DFT results

- Sn2Ge2STe3 in R3m, +1.5% biaxial strain in the (0001) plane: DFT (PBEsol) lowest zone-centre optic mode frequency (negative when imaginary) 26.92 cm^-1
- Zn2CdGe3As6 in No. 5: vdW-DF-cx (remark: doubtful: it includes the strain energy of another functional's geometry) formation energy 0.0 eV per atom
- Ni2GaZn in P63/mmc: AM05 (remark: doubtful: it includes the strain energy of another functional's geometry) formation energy -0.3 eV per atom
- ZrTa2C in C2/m: DFT (r2SCAN) computed band gap Eg 0.0 eV